First-principles data

Within r²SCAN, PdGa (P213) is found to have a calculated band gap of 0.00 eV.